Computed values

Compound & Space group & Functional & Remark & Energy of mixing from Y2Ni2Si and Y2Pd2Si in the Immm structure [meV/atom] \\
\hline
Y₂NiPdSi & Cm, No. 8 & MS-B86bl & doubtful: it includes the strain energy of another functional's geometry & 1.565 \\